CuPb$_2$TeO$_6$ [I4/m], +2% biaxial strain in the (001) plane, other dimensions held | PBE+U | largest local magnetic moment (spin contribution): 0.717 Bohr magnetons
Sr2SnRuO6 [I4/m, no. 87] | GGA-PBEsol (remark: doubtful) | largest local magnetic moment (spin contribution): 1.055 Bohr magnetons
Mn$_2$La$_2$GeO$_9$ [C2/m] | PBE+U | largest local magnetic moment (spin contribution): 3.140 Bohr magnetons
sodium nickel titanium oxide (Na$_2$NiTiO$_4$) [P2/m], +1.5% biaxial strain in the (100) plane, other dimensions held | PBEsol+U | largest local magnetic moment (spin contribution): 1.745 Bohr magnetons
intermetallic Mg$_2$EuYNi$_8$ [R3m] | PBE+U | largest local magnetic moment (spin contribution): 6.670 Bohr magnetons
intermetallic V$_{10}$Fe$_2$CdSn$_3$ [Pmmm] | GGA-PBE | largest local magnetic moment (spin contribution): 2.020 Bohr magnetons
manganese(II) bromide [C2/m], +0.8% biaxial strain in the (001) plane | MS2 | largest local magnetic moment (spin contribution): 4.482 Bohr magnetons [experiment: unstrained MnBr2 (trigonal, P-3m1): ordered moment = 5 μB (for Mn, 1.35 K)]
NbVAs$_2$Cl$_2$ [P2/m] | GGA-PBEsol | largest local magnetic moment (spin contribution): 1.391 Bohr magnetons
chromium tungsten nitride (Cr$_2$W$_3$N$_5$) [P$\bar{6}$m2] | DFT-LDA (remark: doubtful) | largest local magnetic moment (spin contribution): 0.010 Bohr magnetons | spin polarization near the Fermi level: 8.64 %
manganese titanium oxide (MnTi$_3$O$_7$) [P2$_1$/m] | r2SCAN meta-GGA | largest local magnetic moment (spin contribution): 4.540 Bohr magnetons
lithium lutetium iron oxide (LiLu$_4$FeO$_8$) [Cmmm] | r2SCAN meta-GGA | largest local magnetic moment (spin contribution): 4.040 Bohr magnetons
MnSb$_2$Se$_2$Te$_2$, freestanding sheet | WC | largest local magnetic moment (spin contribution): 3.973 Bohr magnetons
niobium manganese cobalt boride (Nb$_3$Mn$_2$CoB) [Fd$\bar{3}$m] | GGA-PBE | largest local magnetic moment (spin contribution): 2.120 Bohr magnetons
intermetallic Ti$_4$Rh$_5$Ni [P4/mmm] | r2SCAN meta-GGA (remark: doubtful) | largest local magnetic moment (spin contribution): 0.549 Bohr magnetons
potassium cobalt fluoride (KCo$_4$F$_{13}$) [I$\bar{4}$] | r2SCAN meta-GGA | largest local magnetic moment (spin contribution): 3.150 Bohr magnetons
manganese cadmium oxide (Mn$_6$CdO$_8$) [Fm$\bar{3}$m] | PBE+U | largest local magnetic moment (spin contribution): 4.270 Bohr magnetons